DFT results

monoclinic zirconium dioxide (P2$_1$/c), Cl$_{O}$-Nb$_{Zr}$ associate, charge +1, spin 1/2, on the O site with 3 Zr at a mean 2.09 Å, about C1 symmetry, nucleus: Zr with 7 O at 2.05 to 2.26 Å, 3.48 Å from the atom with the most spin / r2SCAN on HSE06 geometries (remark: hardly checked against measurements for such a metal; the isotropic part lacks core polarization; in a test radical the isotropic part was over 25% off the all-electron value) / axial ⁹¹Zr hyperfine coupling b (A∥ = a + 2b): -0.49 MHz
ordered Hf$_{0.5}$Zr$_{0.5}$O$_2$ (Pc), C$_{O}$-C$_{O}$ associate, polar orthorhombic phase, Hf and Zr in alternate (001) planes, charge -1, spin 1/2, on the O site with 2 Hf and 2 Zr at a mean 2.19 Å and the O site with 2 Hf and 2 Zr at a mean 2.19 Å, about C1 symmetry, nucleus: Zr with 6 O at 2.04 to 2.76 Å and 2 C at 2.17 to 2.21 Å, 2.21 Å from the atom with the most spin / DD-PBE0 on HSE06 geometries (remark: hardly checked against measurements for such a metal; this charge is never the stable one; the isotropic part lacks core polarization) / axial ⁹¹Zr hyperfine coupling b (A∥ = a + 2b): 1.03 MHz